When Nb3C in Cmcm (on the lattice of V3C) is calculated with PBEsol, the electron-phonon coupling constant λ is 0.553 and the electrons' mean free path at 300 K is 6.049 nm.

We ran WC on Cd4PbTeSe4 in Cm (remark: doubtful: it includes the strain energy of another functional's geometry) and found that its energy of mixing from PbCd4Te5 and PbCd4Se5 in the Imm2 structure is 0.585 meV/atom.